{"formula": "orthorhombic Sc3AsP", "sg": "Pmmn", "xc": "r2SCAN meta-GGA", "magnetic moment per atom [μB/atom]": 0.0}